According to PBEsol, the (11$\bar{2}$0) surface of CGeSi$_2$ in P3m1 (d$_{slab}$ = 5.2 Å) has a mean nearest-neighbour distance of 1.991 Å, a height difference between the highest and lowest nuclei in the film of 4.410 Å and a closest atom–atom distance of 1.792 Å. According to PBE, Al$_2$As$_3$Ga$_3$Sb$_2$ in R3m has a calculated electronic band gap of 0.00 eV. According to PBE, the (110) surface of rock-salt titanium nitride (d$_{slab}$ = 6.0 Å) has a DOS within ~0.2 eV of E$_F$ of 0.558 states/eV per atom. At the rSCAN level, the (11-20) surface of CdZnSe2 in R3m (8.4 Å film) shows an electron affinity (EA) of 4.16 eV. According to PBE+D3(BJ), the neutral Ta$_{Mo}$ defect in MoS$_4$Ta in P$\bar{6}$m2 (supercell size: 24 atoms, reference: pure elements) has a formation enthalpy of -0.54 eV. According to PBE0@PBE, Cs$_2$GeI$_6$Pb in Pmc2$_1$ has a calculated electronic band gap of 3.48 eV. At the r2SCAN+rVV10 level, an ultrathin sheet of 2H-tin disulfide (4 monolayers) shows an electron affinity (EA) of 5.23 eV. Experimentally, SnS2 (P-3m1) has an electron affinity of 4.24 eV. At the PET-OMat-S (machine-learned potential) level, zinc-blende indium antimonide shows an aggregate compressional wave velocity V$_P$ of 3.321 km s⁻¹, a transverse elastic wave velocity in the polycrystal of 1.745 km s⁻¹ and a Debye characteristic temperature from elastic data of 175.2 K. In experiments on it, the longitudinal speed of sound is 3.59 km/s (293 K), the transverse speed of sound is 1.91 km/s (293 K) and the Debye temperature is 208 K (zincblende, from elastic constants, referred to 0 K). According to SCAN, HfO$_6$Pb$_2$Zr in P4mm has a calculated electronic band gap of 2.53 eV. At the WC level, the (0001) surface of hcp Ru in P63/mmc (12.9 Å film) shows a DOS within ~0.2 eV of E$_F$ of 1.024 states/eV per atom. According to PBEsol, the (100) surface of NbTa in P2$_1$/m (d$_{slab}$ = 11.2 Å) has a mean nearest-neighbour distance of 2.720 Å, a height difference between the highest and lowest nuclei in the film of 9.762 Å and a closest atom–atom distance of 2.572 Å. At the SCAN level, the Pb$_{Nb}$ defect (site 2 of 4) in MoNb$_2$W in Pmm2 (25% Pb doping) shows a DOS within ~0.4 eV of E$_F$ of 0.590 states/eV per atom. At the PBEsol level, the (10$\bar{1}$1) surface of rhenium in P6$_3$/mmc (d$_{slab}$ = 8.7 Å) shows a work function Φ of 4.47 eV. Experiment gives Re (hcp, P63/mmc) a work function of 5 eV (photoelectric). At the LDA level, the (11-20) surface of WC-type MoN in P-6m2 (10.0 Å film) shows a work function Φ of 4.60 eV. Measurements on MoN (phase not stated) find a work function of 5.33 eV (capacitor top electrode material). According to PBE, a slab cut parallel to the (010) plane of Ca$_2$CdPd (film thickness ~8 Å, plane indexed on the ordered lattice, Ba replacing the outermost Ca atoms) (remark: doubtful) has a DOS within ~0.2 eV of E$_F$ of 0.733 states/eV per atom. At the PBEsol level, the (11-20) surface of LiSn2As2 in R-3m (4.0 Å film) shows a calculated electronic band gap of 0.00 eV.